Within r2SCAN meta-GGA, Cu₂In₂Se₃S (No. 5) is found to have a volumetric mass density of 5.49 g/cm^3, an energy relative to competing phases of 2 meV atom⁻¹ and an E_coh per atom of 3.47 eV atom⁻¹.
Sc₆SbSe₅ (No. 12) was studied in DFT (PBEsol), where its bulk modulus K equals 87 GPa.
Within Meep, on r²SCAN+rVV10, Er₇Au₂Te₂ (No. 12) is found to have a 248 nm extinction ratio as a wire-grid polarizer of 31.9 dB and a wire-grid polarizer transmittance at 248 nm of 44 %.
δ′-niobium(III) nitride was studied in anisotropic Eliashberg theory in r²SCAN, where its anisotropic Eliashberg T_c (r2SCAN, with any spin-orbit correction) equals 0.0 K.
Sm₃CuGeS₇ (No. 173) was studied in an optimally tuned hybrid (PBE-based) (remark: 4f levels left out), where its offset of the lowest direct gap above the band gap, calculated with the optimally tuned hybrid equals 0.27 eV, its tuned fraction of short-range exact exchange equals 27.5 % and its WF spread Ω for the orbital used to tune the hybrid equals 2.52 Å².
MgZr₂O₅ (No. 63) (temperature: 600) was studied in HSE06 hybrid DFT, where its c-axis lattice thermal conductivity at 600 K from the Boltzmann transport equation with HSE06 equals 4.86 W/mK.
Within r²SCAN+rVV10, Cu2InAlTe4 (I-42m) is found to have a volume of 28.4 Å^3/atom.
Sc₃Mg₄Al (No. 71) was studied in r2SCAN meta-GGA, where its a* − b* equals -8.5.
Within r²SCAN+rVV10, from the Fermi surface, LiZr₂S₄ (No. 227) is found to have a mean plasma frequency of 2.61 eV.
Sn₅S₆ (No. 12) was studied in r²SCAN+rVV10, where its volume equals 25.9 Å^3/atom.
A (101̄2)-oriented surface of antimony(V) chloride (No. 194) was studied in r²SCAN+rVV10, where its surface formation energy equals 0.10 J m-2.
Within HSE06 hybrid DFT, AgMgGaTe3 (Cm) is found to have a volume of 31.9 Å^3/atom.